DFT-r2SCAN run on La5ZnPb3 (P63/mcm), La_Zn^{0}, supercell size: 36 atoms, reference: pure elements finished: defect formation energy = 1.1 eV
vdW-DF2 run on ZrTi4NbN6 (P3m1), Zr_Nb^{0}, supercell size: 48 atoms, reference: pure elements (remark: doubtful: it includes the strain energy of another functional's geometry) finished: defect formation energy = -1.1 eV
DFT-HSE06 run on Cr3N (P312), neutral He interstitial, 24-atom cell, N-rich (remark: doubtful: it includes the strain energy of another functional's geometry) finished: defect formation energy = 2.6 eV
r²SCAN+SOC run on AuCu3Zn4 (P4/mmm), v_Au^{0}, supercell size: 32 atoms, reference: pure elements (remark: doubtful: it includes the strain energy of another functional's geometry) finished: defect formation energy = 1.1 eV
SevenNet-l3i5 (machine-learned potential) run on La2Ni3AgSi4 (P-4m2), neutral Ag-on-La antisite, 30-atom cell, from the pure elements finished: defect formation energy = 3.3 eV
DFT-PBEsol run on Hf3Zr2TaN6 (P3m1), Ta_Hf^{0} (site 3 of 3), supercell size: 48 atoms, reference: pure elements finished: defect formation energy = 1.4 eV
DFT-r2SCAN run on MnCrAlO4 spinel (Imma), Cr_Al^{0}, supercell size: 28 atoms, reference: pure elements (remark: doubtful) finished: defect formation energy = 2.1 eV
r²SCAN+rVV10 run on ordered Ga0.875Al0.125As0.875Sb0.125 (R3m), Ga_As^{0} (site 5 of 7), supercell size: 48 atoms, reference: pure elements (remark: doubtful: it includes the strain energy of another functional's geometry) finished: defect formation energy = 2.2 eV